Computed values

HSE12s gives Ir₄SeO₇ [P1, #1] (middle pair) a N(E) within ~0.4 eV of EF of 0.394 states/eV per atom.
r²SCAN+SOC gives neutral Au on the Al site (5-fold site) in BaAuAl₆ [P4/mmm, #123] (32-atom cell, from the pure elements) a ΔEf of -1.3 eV.
HISS predicts that TiTaMo₂(110) [P4mm, #99] (6.7 Å film) has a calculated bandgap energy of 0.0 eV.
HISS predicts that the (010) surface of BaMgAl2Si [Imm2] (9.2 Å film) has a calculated bandgap energy of 0.0 eV.
r2SCAN predicts that Y₂CuS [P2₁/m, #11] has a mean atomic volume of 22 A^3/atom.
r²SCAN+rVV10 predicts that TlHfSe₂Cl(010) [P2₁/m, #11] (11.3 Å film) has a γ_surf of 0.5 J m⁻².
r²SCAN+rVV10 gives Ag₂MoBr₆ [R3̄, #148] a magnetization M of 0.2 μ_B/atom.
MACE-MPA-0 (machine-learned potential) gives neutral Te on the Pd site (site 3 of 3) in Ti₂Pd₃Te₈Se₂ [P3m1, #156] (45-atom cell, from the pure elements) (remark: doubtful: it includes the strain energy of another functional's geometry) a ΔEf of 1.5 eV.